We ran HSE06 on CuLaON in P4/nmm, no. 129 and found that its calculated band gap is 0.00 eV.
When CrThO₁₀I₂ in P2₁2₁2₁, no. 19 is calculated with HSE06, the calculated band gap is 3.96 eV.